We ran r²SCAN on HSE06 geometries on P on the Si site adjacent to P on the Si site in alpha-quartz silica (charge +1, spin 1/2, about C1 symmetry, nucleus: O with 1 P at 1.55 Å and 1 Si at 1.67 Å, 4.24 Å from the atom with the most spin) (remark: this charge is never the stable one; in a test radical the isotropic part was over 25% off the all-electron value) and found that its a_iso(¹⁷O) is -7.54 MHz and its ¹⁷O dipolar hyperfine coupling T (A∥ = a_iso + 2T) is -3.27 MHz.
We ran r²SCAN on HSE06 geometries on In on the Hf site in monoclinic hafnium oxide (space group P21/c) (charge 0, spin 1/2, about C1 symmetry, nucleus: O with 3 Hf at 2.16 to 2.25 Å and 1 In at 2.22 Å, 2.62 Å from the atom with the most spin) (remark: a lower, rearranged state exists; in a test radical the isotropic part was over 25% off the all-electron value) and found that its a_iso(¹⁷O) is -1.63 MHz and its ¹⁷O dipolar hyperfine coupling T (A∥ = a_iso + 2T) is -4.12 MHz.
We ran HSE on C on the Al site adjacent to the Al vacancy in α-alumina (charge +2, spin 2, about C1 symmetry, nucleus: O with 3 Al at 1.89 to 1.98 Å, with the most spin, mean of 2 alike) (remark: the ground state is unsure) and found that its a_iso(¹⁷O) is -13.3 MHz, its ¹⁷O dipolar hyperfine coupling T (A∥ = a_iso + 2T) is -30.3 MHz, its ¹⁷O quadrupolar coupling constant C_Q is -12.5 MHz, its η is 0.18, its site spin magnetisation (Voronoi-cell integration) is 0.786 electrons and its integrated s spin density inside the atomic PAW sphere is 0.013 electrons.